r²SCAN run on RuSe2 (Pa-3) finished: net moment = 0.00 μB/atom
r²SCAN run on MnBe2As2 (P-3m1, trigonal) finished: net moment = 0.00 μB/atom
r²SCAN run on Ca3Mg6SnGeSi3 (P4mm, tetragonal) finished: net moment = 0.00 μB/atom
HSE run on Na2CaNb4O8 (P-62m, hexagonal) finished: net moment = 0.00 μB/atom
r²SCAN run on ThSn2O6 (Pca21) finished: net moment = 0.00 μB/atom
r²SCAN+D4 run on thulium oxyiodide (P4/nmm, tetragonal) (remark: 4f moments left out) finished: net moment = 0.00 μB/atom
r²SCAN run on Zr6TiN6H2 (R3m, rhombohedral) finished: net moment = 0.00 μB/atom
r²SCAN+rVV10 run on Cd3Sn (I4/mmm) finished: net moment = 0.00 μB/atom
r²SCAN run on V2Cr2C3 (Cmcm) (remark: the magnetic order is undecided) finished: net moment = 0.00 μB/atom
r²SCAN run on hafnium titanate (Pbcn, orthorhombic) finished: net moment = 0.00 μB/atom
r²SCAN run on Sr2AuSi3 (Pmma, orthorhombic) finished: net moment = 0.00 μB/atom
r²SCAN+rVV10 run on KSbO2 (Pbcm, orthorhombic) finished: net moment = 0.00 μB/atom
r²SCAN run on W2Re2Al3 (I4/mmm, tetragonal) finished: net moment = 0.00 μB/atom
r²SCAN+rVV10 run on DyInI3Br (P2_1/c, monoclinic) (remark: 4f moments left out) finished: net moment = 0.00 μB/atom
r²SCAN run on W3B5 (R32, rhombohedral) finished: net moment = 0.00 μB/atom
HSE run on SbB3O6 (P2_13, cubic) finished: net moment = 0.00 μB/atom